First-principles data

PBEsol predicts that the point defect Al_Fe⁰ (site 1 of 2) in UFe₈Al₄ (space group No. 12) (26-atom cell) (remark: doubtful) has an average displacement of first-nearest-neighbor atoms away from the defect site of 0.047 Å and a maximum host-atom displacement of 0.338 Å.
HSE06 predicts that the point defect V_In⁰ in In₂STe₂ (space group No. 43) (30-atom cell) has an average displacement of first-nearest-neighbor atoms away from the defect site of 0.938 Å and a maximum host-atom displacement of 2.475 Å.
r2SCAN gives the point defect V_Pd⁰ (site 3 of 4) in Hf₂Pd₉Bi (space group No. 123) (24-atom cell) an average displacement of first-nearest-neighbor atoms away from the defect site of -0.036 Å and a maximum host-atom displacement of 0.068 Å.
r2SCAN gives the point defect C_Al⁰ in Hf₂TaAlC₃ (space group No. 160) (28-atom cell) an average displacement of first-nearest-neighbor atoms away from the defect site of -0.311 Å and a maximum host-atom displacement of 0.311 Å.
r2SCAN gives the point defect Cu_Mg⁰ in MgPtCu₄ (space group No. 216) (24-atom cell) an average displacement of first-nearest-neighbor atoms away from the defect site of -0.020 Å and a maximum host-atom displacement of 0.030 Å.
r2SCAN gives the point defect Si_Co⁰ in Co₄NiSi₅ (space group No. 83) (30-atom cell) (remark: doubtful: the result may have an error that comes from the set-up or the analysis) an average displacement of first-nearest-neighbor atoms away from the defect site of 0.026 Å.
r2SCAN predicts that the point defect Ca_Hf⁰ in orthorhombic perovskite calcium hafnium oxide (40-atom cell) has an average displacement of first-nearest-neighbor atoms away from the defect site of 0.142 Å and a maximum host-atom displacement of 0.190 Å.
r2SCAN predicts that the point defect V_Cu⁰ (next to 8 Pt and 4 Ru) in RuPt₄Cu₂Al (space group No. 123) (32-atom cell) has an average displacement of first-nearest-neighbor atoms away from the defect site of -0.035 Å and a maximum host-atom displacement of 0.041 Å.
r2SCAN gives the point defect Ti_Cu⁰ (site 2 of 2) in TiCu₆Al₆ (space group No. 12) (26-atom cell) an average displacement of first-nearest-neighbor atoms away from the defect site of 0.064 Å and a maximum host-atom displacement of 0.105 Å.
r2SCAN gives the point defect Zn_S⁰ (next to 3 Al and 1 Zn) in ZnAl₅S₈ (space group No. 119) (28-atom cell) an average displacement of first-nearest-neighbor atoms away from the defect site of 0.004 Å and a maximum host-atom displacement of 0.244 Å.
r²SCAN+rVV10 predicts that a neutral Mo-on-Te antisite (next to 3 Mo) in WMo3S4Te4 (space group Pmm2) (24-atom cell) has an average displacement of first-nearest-neighbor atoms away from the defect site of -0.033 Å and a maximum host-atom displacement of 0.104 Å.
r2SCAN gives the point defect v_Nb⁰ in NbVGe₂Sb₂ (space group No. 99) (24-atom cell) an average displacement of first-nearest-neighbor atoms away from the defect site of -0.032 Å and a maximum host-atom displacement of 0.077 Å.
r2SCAN predicts that the point defect Pt_Mg⁰ in MgPt₃ (space group No. 139) (32-atom cell) has an average displacement of first-nearest-neighbor atoms away from the defect site of 0.006 Å and a maximum host-atom displacement of 0.034 Å.
r2SCAN gives a neutral Zn vacancy (9-fold site) in Y3Zn4Al7 (space group P-1) (28-atom cell) an average displacement of first-nearest-neighbor atoms away from the defect site of -0.086 Å and a maximum host-atom displacement of 0.311 Å.
r2SCAN gives the point defect V_Pt⁰ (next to 12 Pt) in CoPt₄ (space group No. 139) (25-atom cell) an average displacement of first-nearest-neighbor atoms away from the defect site of -0.045 Å and a maximum host-atom displacement of 0.060 Å.
r2SCAN predicts that the point defect V_Ba⁰ (next to 3 I, 1 Pd and 2 Se) in Ba₄PdSeI₂ (space group No. 10) (32-atom cell) has an average displacement of first-nearest-neighbor atoms away from the defect site of 0.149 Å and a maximum host-atom displacement of 0.234 Å.
r2SCAN gives the point defect V_Sc⁰ (site 1 of 2) in Sc₂GaAl₃N₆ (space group No. 156) (48-atom cell) an average displacement of first-nearest-neighbor atoms away from the defect site of 0.074 Å and a maximum host-atom displacement of 0.089 Å.
r2SCAN predicts that the point defect V_Cd⁰ (site 1 of 3) in ordered Cd₀.₅Zn₀.₅O (space group No. 156) (36-atom cell) has an average displacement of first-nearest-neighbor atoms away from the defect site of 0.118 Å and a maximum host-atom displacement of 0.234 Å.
r2SCAN gives the point defect V_Pt⁰ (site 2 of 4) in YPt₉Ga₂ (space group No. 123) (24-atom cell) an average displacement of first-nearest-neighbor atoms away from the defect site of -0.068 Å and a maximum host-atom displacement of 0.132 Å.
r2SCAN predicts that the point defect V_C⁰ (site 4 of 4) in Si₈C₇Ge (space group No. 38) (32-atom cell) has an average displacement of first-nearest-neighbor atoms away from the defect site of 0.068 Å and a maximum host-atom displacement of 0.217 Å.
r2SCAN predicts that the point defect Al_Ga⁰ (site 1 of 2) in Ga₂Al₅As₇ (space group No. 160) (42-atom cell) has an average displacement of first-nearest-neighbor atoms away from the defect site of -0.001 Å and a maximum host-atom displacement of 0.003 Å.
r2SCAN predicts that the point defect V_Zr⁰ in ZrNb₅N₆ (space group No. 187) (48-atom cell) has an average displacement of first-nearest-neighbor atoms away from the defect site of 0.029 Å and a maximum host-atom displacement of 0.062 Å.
PBEsol gives the point defect V_Mg⁰ in MgY₂S₄ (space group No. 36) (28-atom cell) an average displacement of first-nearest-neighbor atoms away from the defect site of 0.051 Å and a maximum host-atom displacement of 0.128 Å.
PBEsol predicts that the point defect V_Rh⁰ (next to 3 Ga and 6 Pu) in PuRhGa (space group No. 157) (27-atom cell) (remark: not the ground state) has an average displacement of first-nearest-neighbor atoms away from the defect site of -0.015 Å and a maximum host-atom displacement of 0.050 Å.